We ran HSE06 on r2SCAN geometries on a Zn atom (bonded to 4 O at 1.93 to 2.00 Å) in low-density non-crystalline InGaZnO4 (mass density 5.53 g/cm³) (defect-free, melt-quenched sample 7) (remark: such values missed their lab check; a learned potential made the glass; the sign means little, as η is near 1) and found that its quadrupole coupling C_Q of ⁶⁷Zn is -18.2 MHz. We ran HSE06 on r2SCAN geometries on a Zn atom (bonded to 4 O; 3.31 Å from the defect) at interstitial H (charge -1; as H on metal; nearest metals Zn at 1.7 Å, Zn at 1.8 Å, Zn at 2.5 Å, Zn at 2.6 Å and Zn at 3.0 Å) in amorphous In-Zn-O with In:Zn = 1:3 (remark: such values missed their lab check; a learned potential made the glass; usually not the lowest form at this charge; includes a lasting rearrangement of the glass) and found that its quadrupole coupling C_Q of ⁶⁷Zn is 26.2 MHz. When a Zn atom (bonded to 4 O; 3.57 Å from the defect) at an O vacancy (charge 0; the missing O was bonded to 1 In, 1 Ga and 2 Zn; nearest metals Zn at 1.6 Å, In at 1.9 Å, Zn at 2.3 Å, Ga at 2.5 Å and Zn at 3.2 Å) in amorphous oxide with a metal composition of In:Ga:Zn = 1:1:2 is calculated with HSE06 on r2SCAN geometries (remark: such values missed their lab check; a learned potential made the glass; it may ionize in a larger cell; includes a lasting rearrangement of the glass; the sign means little, as η is near 1), the quadrupole coupling C_Q of ⁶⁷Zn is -17.5 MHz. When a Zn atom (bonded to 4 O at 1.93 to 2.06 Å) in amorphous In-Zn oxide (In:Zn = 1:1) (defect-free, quenched sample 4) is calculated with HSE06 on r2SCAN geometries (remark: such values missed their lab check; a learned potential made the glass), the quadrupole coupling C_Q of ⁶⁷Zn is 25.6 MHz. When a Zn atom (bonded to 4 O; 2.68 Å from the defect) at interstitial H (charge -1; as a hydroxyl; nearest metals Zn at 2.4 Å, Zn at 2.7 Å, In at 2.7 Å, In at 2.7 Å and In at 2.8 Å) in amorphous oxide with a metal composition of In:Ga:Zn = 1:3:6 is calculated with r2SCAN meta-GGA (remark: such values missed their lab check; a learned potential made the glass; metals trap two of the electrons, and in HSE06 such forms are almost never as stable as charge +1; includes a lasting rearrangement of the glass), the quadrupole coupling C_Q of ⁶⁷Zn is 13.9 MHz and the field-gradient asymmetry η is 0.51.